When gaseous Ga(CH2Ph)Cl2 (name: (benzyl)dichlorogallium) is calculated with ωB97M-V//ωB97X-D3(BJ), the gallium 4p content of the orbital containing the added electron in the relaxed negative ion is 30 %, the gallium 4s content of the orbital containing the added electron in the relaxed negative ion is 28 %, the chlorine 3p content of the orbital containing the added electron in the relaxed negative ion is 16 %, the carbon 2p content of the orbital containing the added electron in the relaxed negative ion is 14 %, the contribution from outside the free atoms' occupied shells to the extra electron's orbital in the optimised anion is 8 % and the √⟨r²⟩ of the excess-electron orbital at the anion's equilibrium structure is 2.1 Å.
We ran LDA on polar orthorhombic (Pca21) ZrO<sub>2</sub> ((101) layer strained biaxially by +1%, no domain walls, long axis as 1 and polarization direction as 3, fluorite taken as the nonpolar reference) (remark: not checked against measurements) and found that its second-order elastic constant C11 is 383 GPa, its second-order elastic constant C22 is 397 GPa, its second-order elastic constant C33 is 374 GPa, its second-order elastic constant C23 is 130 GPa, its second-order elastic constant C13 is 120 GPa and its second-order elastic constant C12 is 150 GPa.
We ran transition-state theory on optB88-vdW//r²SCAN+rVV10 on the reaction Mo(cht)(CO)3 → Mo(cht)(CO)2* + CO* (Mo(cht)(CO)3 = tricarbonyl(cycloheptatriene)molybdenum) at a full inhibitor layer of 3-hexyne (bound by hexyne → C6H9* + ½ H2; 3.3 per nm²) on bare Mo(110) surface (supercell area 1.54 nm², p<sub>gas</sub> = 10 Pa) (remark: not checked against measurements; a spectator ligand has slipped on or left its metal; an unconfirmed saddle; with estimated vibrations) and found that its Arrhenius activation energy of the reaction from the adsorbed state at 250 °C is 2.24 eV, its decadic logarithm of the rate coefficient in s⁻¹ for reaction out of the adsorbed state at 250 °C is -11.9, its log10 of the back-reaction rate constant in s⁻¹ at 250 °C is -6.3 and its log10 of the reaction probability per impingement at T = 250 °C is -23.1.
We ran HSE06 on a La–vacancy defect pair (La<sub>Hf</sub>–V<sub>O</sub>) in monoclinic hafnia (space group P2<sub>1</sub>/c) (charge +2, spin 1/2, on the O site with 3 Hf at a mean 2.08 Å, about C1 symmetry, nucleus: Hf with 6 O at 1.98 to 2.13 Å, 2.13 Å from the atom with the most spin) and found that its spin density integrated over the atom's Voronoi cell is -0.023 electrons, its PAW-sphere s spin population of the atom is -0.001 electrons, its local p-channel spin population (PAW-sphere projection) is -0.001 electrons and its d-projected spin magnetization within the atom's PAW sphere is -0.023 electrons.
We ran B2GP-PLYP-D3(BJ)//ωB97X-D3(BJ) on the gas-phase electron-impact dissociative ionization SiClBrI<sub>2</sub> + e⁻ → Cl⁺ + SiBrI<sub>2</sub> + 2e⁻ (remark: not checked against measurements) and found that its thermochemical onset at 0 K is 17.16 eV.
When the etch step *RuO3 + *F → RuO3F(g) (the Ru is an adatom, and takes F from the terrace) on Ru(0001) at a terrace loading of 1.0 F/nm² (cell area 1.01 nm²) is calculated with r²SCAN+rVV10 (remark: other bonds change too; the open-shell product is less sure), the zero-point correction to the reaction energy to the separated products is -0.02 eV.
When an O atom (bonded to 1 In, 1 Ga and 2 Zn; 3.93 Å from the defect) at an O vacancy holding one H (charge -1; as H on metal; the missing O was bonded to 3 In and 1 Ga; nearest metals Ga at 1.6 Å, In at 2.2 Å, In at 2.4 Å, In at 2.5 Å and Ga at 3.4 Å) in amorphous 2:1:2 indium-gallium-zinc oxide is calculated with r2SCAN (remark: such values missed their lab check; a learned potential made the glass; it may ionize in a larger cell; metals trap two of the electrons, and in HSE06 such forms are almost never as stable as charge +1; includes a lasting rearrangement of the glass), the ¹⁷O quadrupole coupling constant (C_Q) is 2.44 MHz and the η<sub>Q</sub> is 0.76.
When supported Au_4 cluster on bare β-phase Si<sub>3</sub>N<sub>4</sub>(0001) (most stable structure located, not reacted with the substrate) is calculated with r²SCAN+rVV10 (remark: this method missed its lab check; the surface is metastable, as it has a lower form), the binding energy per atom relative to isolated adatoms (positive = bound) is 0.62 eV, the reaction energy for cluster(N) → cluster(N−1) + isolated adatom, all adsorbed is 0.59 eV, the E<sub>form</sub> per atom (vs. bulk metal) is 0.42 eV, the cluster binding energy per atom with respect to atoms in vacuum (> 0 if bound) is 3.40 eV and the binding energy relative to separate adsorbed clusters of 2 and 2 atoms (positive if bound) is 0.45 eV.
When a Ga atom (bonded to 4 O; 3.93 Å from the defect) at an O vacancy (charge +2; the missing O was bonded to 2 In, 1 Ga and 1 Zn; nearest metals Ga at 2.3 Å, In at 2.3 Å, In at 2.5 Å, Zn at 2.7 Å and In at 3.6 Å) in amorphous In-Ga-Zn oxide (In:Ga:Zn = 4:1:1) is calculated with HSE06 on r²SCAN geometries (remark: such values missed their lab check; a learned potential made the glass; includes a lasting rearrangement of the glass), the ⁷¹Ga quadrupolar coupling constant C_Q is 27.9 MHz.
We ran r2SCAN on an In atom (bonded to 6 O at 2.10 to 2.48 Å) in amorphous In-Ga-O with In:Ga = 3:1 (pristine, quenched model 2) (remark: such values missed their lab check, which had only other elements; a learned potential made the glass) and found that its ¹¹⁵In nuclear quadrupole coupling constant (C_Q) is 229 MHz and its η<sub>Q</sub> is 0.49.
We ran HSE06-D3(BJ)//r²SCAN+rVV10 on the reaction Br* + H* → HBr(g) (recombinative desorption) at an atom of a step's edge and a top atom bonded to it (C-Br and Si-H) on otherwise H-covered 4H-SiC(0001) with bilayer steps (2.62 nm² cell) (remark: not checked against measurements) and found that its reaction energy ΔE<sub>r</sub> to the isolated products is 2.09 eV.
When a C–C defect pair (C<sub>O</sub>–C<sub>Si</sub>) in low quartz (silica) (charge +1, spin 1/2, about C1 symmetry, nucleus: Si with 4 O at 1.59 to 1.70 Å, 4.01 Å from the atom with the most spin) is calculated with r²SCAN on HSE06 geometries, the spin density integrated over the atom's Voronoi cell is 0.003 electrons.
When the first intermediate in the aqueous cleavage of the Si-N bond of SiF3-N(SiH3)2 (a cluster model of silicon nitride) by water (helped by H3PO4) (3 further explicit waters, etchant at 1 mol/L, associative path; at this point: adduct) is calculated with ωB97M-V/SMD//B3LYP-D4, the Si-N WBO (bond to leaving group) is 0.74, the central Si atomic charge (IAO) is 1.98 e, the intrinsic atomic orbital (IAO) charge of the departing nitrogen is -1.33 e and the WBI of the newly formed Si–O bond is 0.55.
We ran one-shot HSE06 on r²SCAN+rVV10 orbitals and geometries on a free-standing (112)-oriented anatase TiO<sub>2</sub> film (I41/amd, 6 cation layers thick) (4 H<sub>2</sub>O(ads) per side per cell, cell area 29 Å²) (remark: not checked against measurements; some molecules are loosely bound and turn easily; sensitive to the arrangement of H) and found that its ionisation potential shift relative to the clean slab (measured from the bulk valence band maximum, averaged over the two faces) is -0.91 eV.
We ran RPBE on H<sub>2</sub>O<sub>2</sub>/Rh(111), clean surface (non-dissociative adsorption, θ = 1.01 nm⁻²) (remark: at best metastable, as a reacted form is lower in r2SCAN+rVV10) and found that its min. d(O–Rh), adsorbate O to surface Rh is 2.36 Å.
We ran ωB97X-D3(BJ) on the reactant complex of the gas-phase ligand exchange Ni(CH2CHCH2)Cp + AlH(CH3)2 → NiHCp + Al(CH2CHCH2)(CH3)2 (calculated as a singlet) and found that its Ni–C distance (bond broken in the reaction) is 1.99 Å, its Mayer bond order of the reaction's scissile Ni–C bond is 1.93, its Al–H distance (bond broken in the reaction) is 1.74 Å, its Mayer bond order of the reaction's scissile Al–H bond is 0.45, its r(Ni–H) for the bond made in the reaction is 1.54 Å and its MBO of the Ni–H bond that forms in the reaction is 0.53.